reaction Ru(CH2CHCHCH)(PhEt)* → Ru(PhEt)* + CH2CHCHCH* on Ru(10-11), PhEt: ethylbenzene by harmonic transition-state theory on RPBE//rev-vdW-DF2 (remark: the saddle has no imaginary mode on a rigid slab; the barrier may be too low, as DFT didn't follow the whole path) -> log10(k_f/s⁻¹) at 200 °C 9.2, log10(k_f/s⁻¹) at 300 °C 9.9, log10(k_f/s⁻¹) at 400 °C 10.4, common logarithm of the rate constant of the back reaction in s⁻¹ per site, at 300 °C and unit coverages 2.2
AlCl* → Al* + Cl* on Al-terminated RuAl(100) by RPBE//rev-vdW-DF2 -> E_TS − E_IS, with the adsorbed reactant as initial state 0.22 eV, transition-state level on the energy profile, with the gas-phase reactant as zero -0.86 eV
isolated slab with 6 metal-atom layers built from bulk P21/c ZrO2 in the (100) orientation, 1×2 surface cell, no adsorbates by HSE06 on r²SCAN+rVV10 geometries (remark: this method missed its lab check; the k-mesh can miss a band edge) -> average bulk-referenced IP of the two surfaces 8.52 eV
W(110) with a terrace F density of 3.5 per nm², etch step *WF2 + *F → WF3(g) (the W is an adatom, and takes F from the terrace), simulation cell with a 1.13 nm² cross-section parallel to the surface by r²SCAN+rVV10 -> tungsten-fluorine distance in the transition-state geometry, for the bond that forms 2.30 angstrom, W-F distance at the transition state, a bond that the reaction breaks, shorter of two 2.73 angstrom, W–F distance at the saddle point, longer of two bonds broken by the reaction 4.22 angstrom, lower bound for the TS imaginary mode (magnitude) 164 cm-1
cyclo[CCCCHCH(O)CH](ads) + O(ads) → cyclo[CCCCCH(O)CH](ads) + OH(ads) on Mo(110) by RPBE//rev-vdW-DF2 (remark: not checked against measurements) -> ΔE_rxn (species adsorbed separately) 0.99 eV
the gas-phase reaction Si(CH3)3(NHSi(CH3)3) + Si(OH)2(OSiH3)2 → Si(CH3)3(OSi(OH)(OSiH3)2) + Si(CH3)3(NH2), second reactant: a molecular model of a geminal silanol; surface modeled: silica by transition-state theory with Eckart tunneling on ωB97M-V//ωB97X-D3(BJ) (remark: not checked against measurements) -> log₁₀ reaction probability per collision (100 °C, high-pressure limit) -16.5, log₁₀ reaction probability per collision (200 °C, high-pressure limit) -14.9, log₁₀ reaction probability per collision (300 °C, high-pressure limit) -13.9, log₁₀ reaction probability per collision (400 °C, high-pressure limit) -13.2
monoclinic InGaZnO4 (P2/m), N substitutional on O (N(O)), Ga and Zn ordered in rows, charge +1, spin 1, on the O site with 2 Ga and 2 Zn at a mean 1.99 Å, about Cs symmetry, nucleus: In with 6 O at 2.14 to 2.21 Å, 4.59 Å from the atom with the most spin, mean of 2 alike by PBEsol on HSE06 geometries (remark: this charge is never the stable one) -> indium-115 quadrupole coupling constant eQV_zz/h 139 MHz, integrated spin magnetization in the atom's Voronoi volume 0.001 electrons
gallium zinc oxide (amorphous, 2 Ga per 1 Zn), O atom (bonded to 3 Ga; 3.11 Å from the defect) at interstitial H (charge -1; as a hydroxyl; nearest metals Ga at 2.5 Å, Ga at 2.5 Å, Zn at 2.9 Å, Ga at 3.0 Å and Ga at 3.2 Å) by DFT-r2SCAN (remark: not checked against measurements; a learned potential made the glass; metals trap two of the electrons, and in HSE06 such forms are almost never as stable as charge +1; includes a lasting rearrangement of the glass; without the cell's charged background, about 0.2 eV higher per unit of positive charge; with the core hole its sign may differ) -> initial-state oxygen 1s core-electron binding energy minus its mean value in the film without defects 0.14 eV, O 1s BE shift (initial state only, same atom, defective minus pristine) -0.71 eV
vacancy-compensated Sc-doped Pca2₁ Hf0.5Zr0.5O2, Sc on 6.25% of cation sites and vacancies on 1.56% of O sites, uniform switching with polar-spacer interchange, (111) film, ε_biax = +3%, one quasirandom Hf15Zr15Sc2O63 cell by r²SCAN+rVV10 (remark: not checked against measurements; the band's highest image may be no saddle) -> transition-state energy for polarization switching, relative to the initial polar state 62.5 meV per formula unit
C (Fd-3m), F on C's site, net spin 1 μB at charge 0 and 2 μB at charge -1 by DD-r²SCAN (remark: may be a broken-symmetry spin state) -> mass-weighted structural difference ΔQ = (Σ m_i ΔR_i²)^½ between charge states 0 and -1 0.42 amu^½ Å, max. atomic displacement, 0/-1 0.06 angstrom
gas-phase dissociative electron attachment e⁻ + SiI(OMe)2 → SiI(OMe) + OCH3⁻ by B2GP-PLYP-D3(BJ)//ωB97X-D3(BJ) (remark: not checked against measurements) -> 0 K thermochemical limit for the reaction 1.48 eV
F-adsorbed monolayer MoS2 at a coverage of 1.4 F nm⁻², simulation cell with a 1.40 nm² cross-section parallel to the surface by r²SCAN+rVV10 -> ⟨q_Bader⟩ before modification, surface S sites taking up 2 added F -0.66 e, ⟨q_Bader⟩ after modification, surface S coordinated by 2 added F 0.47 e, mean S–Mo back-bond length before modification, for back bonds that stay intact, surface S bonded to 2 of the added F 2.403 angstrom, mean bond distance from surface S carrying 2 added F to its back-bonded Mo neighbors, intact bonds, after modification 2.423 angstrom
pristine (100) facet of Cu, ordered monolayer of the phosphonic acid C18H39O3P (R-PO(OH)2 → RPO3* + H2, R = octadecyl), molecular coverage 3.94 nm⁻², 1 per periodic cell by rev-vdW-DF2 (remark: this kind of calculation missed its lab check) -> height of the monolayer's topmost atom above that of the uncoated surface, excluding hydrogen atoms 19.4 angstrom
the gas-phase dissociative ionization e⁻ + (SiMeCl2)2 → CH3SiClSiCl2CH3⁺ (rearranged) + Cl + 2 e⁻, parent molecule: 1,1,2,2-tetrachloro-1,2-dimethyldisilane by PBE0-D3(BJ)//ωB97X-D3(BJ) (remark: not checked against measurements) -> 0 K thermochemical limit for the reaction 11.43 eV
cubic Y2O3 (Ia-3), Al interstitial migration, path: the lowest for long-range travel, charge +3 by DFT-r2SCAN (remark: not checked against measurements) -> E_m(ΔV/V_0 = -1.5%, hydrostatic strain) 1.849 eV, E_m(ΔV/V_0 = +1.5%, hydrostatic strain) 1.983 eV, migration energy at -2% biaxial strain in the (001) plane for the most favorable orientation 1.763 eV, migration energy at +2% biaxial strain in the (001) plane for the most favorable orientation 1.866 eV, diffusion barrier for the most favourable orientation under uniaxial [110] loading, strain -1% 1.842 eV, diffusion barrier for the most favourable orientation under uniaxial [110] loading, strain +1% 1.888 eV
RhSi (Pnma), B on Si's site by PBEsol + defect scattering theory (remark: not checked against measurements; only the initial slope, as a whole at.% may add far less) -> Δρ_0,avg/c in the dilute limit 37.3 μΩ cm per at.%
aqueous reaction of OH⁻ and N(CH3)4⁺ with Si(NH2)3-NHSiH3 (a model cluster for Si3N4) that breaks the Si–N bond, 3 additional explicit water molecules, 1 M preassociated etchant, associative pathway by ωB97M-V/SMD//B3LYP-D4 (remark: this method missed its lab check; ωB97M-V's Si-N barriers are far below those from measured etch rates) -> gas-phase electronic contribution to the activation free energy at 25 °C -29.5 kJ/mol, solvation part of ΔG_act (continuum model, T = 25 °C) 34.1 kJ/mol, ZPE part of the Gibbs barrier (25 °C) 10.5 kJ/mol, thermal enthalpy contribution to the Gibbs free energy of activation at 25 °C -2.0 kJ/mol, entropic contribution (−TΔS‡) to the Gibbs free energy of activation at 25 °C 58.5 kJ/mol
single gas-phase pair of neutral Ca and Kr atoms, unrestricted formalism, lowest electronic state obtained by scalar-relativistic PBE0 (remark: unlike r2SCAN's) -> number of spin-up minus spin-down electrons with the atoms 1.1 Å apart 2
gas-phase electron-impact dissociative ionization ZrH2F + e⁻ → H⁺ + ZrHF + 2e⁻ by r²SCAN-D4//ωB97X-D3(BJ) (remark: not checked against measurements) -> 0 K thermochemical limit for the reaction 16.65 eV
amorphous In-Ga-Zn oxide (In:Ga:Zn = 4:2:3), O atom (neighbours Ga at 1.89 Å (which has 5 O), In at 2.15 Å (4 O), In at 2.22 Å (6 O); 3.09 Å from the defect) at an O vacancy (charge +1; the missing O was bonded to 1 In, 1 Ga and 1 Zn; nearest metals Ga at 1.7 Å, In at 2.0 Å, Zn at 2.3 Å, In at 3.2 Å and Zn at 3.4 Å) by HSE06 on r²SCAN geometries (remark: a learned potential made the glass; this form is never the stable one in HSE06) -> s-like net spin within the atom's PAW radius 0.006 electrons, p-projected spin density integrated over the atomic PAW sphere 0.086 electrons
hydroxylated α-cristobalite SiO2(101) (single silanols, 4.9 OH/nm²), reaction O-H* + SiH2(NEt2)2 → O-SiH(NEt2)2* + H2 (first ligand exchange), calculated in a cell of 1.63 square nanometers by HSE06-D3(BJ)//r²SCAN+rVV10 (remark: not checked against measurements) -> adsorption energy E_ads of the reactant (negative = exothermic) -1.07 eV, overall reaction energy ΔE (isolated reactants → isolated products) -1.80 eV, reaction energy from separated reactants to separated products at the most favorable site found -1.90 eV, reaction energy ΔE from non-interacting reactants to adsorbed products, desorption not included -1.81 eV, ΔE_des (gaseous product) 0.01 eV
single Ga atom on free-standing monolayer 1H-MoS2 with one S of the top layer substituted by O by rev-vdW-DF2 on r²SCAN+rVV10 geometries (remark: the same calculation in r2SCAN+rVV10 missed its lab check) -> E_b at the lowest-energy site, relative to the free atom (positive = bound) 1.73 eV, saddle-point energy for permeation relative to the free atom 3.76 eV, ΔE_min (ref. adatom on pristine sheet) -0.41 eV, energy relative to an adatom on the pristine sheet at the transition state for passing through 5.07 eV
monoclinic HfO2 (P21/c), F on O's site next to interstitial F, charge -1, spin 1/2, on the O site with 3 Hf at a mean 2.08 Å, about C1 symmetry, nucleus: O with 4 Hf at 2.12 to 2.30 Å, 2.12 Å from the atom with the most spin by DFT-HSE06 -> ¹⁷O isotropic hyperfine coupling constant -2.89 MHz, ¹⁷O anisotropic HFCC A_aniso (A∥ = A_iso + 2A_aniso) -5.57 MHz, C_Q(¹⁷O) 0.29 MHz, asymmetry parameter of the electric-field-gradient (EFG) tensor 0.63, integrated spin magnetization in the atom's Voronoi volume 0.078 electrons, p-projected spin magnetization within the atom's PAW sphere 0.016 electrons
amorphous oxide with a metal composition of In:Ga:Zn = 1:1:4, O atom (bonded to 4 Zn; 2.95 Å from the defect) at an O vacancy holding one H (charge +1; as H on metal; the missing O was bonded to 1 Ga and 3 Zn; nearest metals Ga at 1.7 Å, Zn at 1.9 Å, Zn at 2.5 Å, Zn at 2.6 Å and Zn at 3.2 Å) by HSE06 on r²SCAN geometries (remark: such values missed their lab check; a learned potential made the glass; includes a lasting rearrangement of the glass) -> ¹⁷O quadrupolar coupling constant C_Q -2.36 MHz